First-principles data

1. Pd2B on GaN(0001): DFT (r2SCAN) γ<sub>int</sub> 1.21 J/m²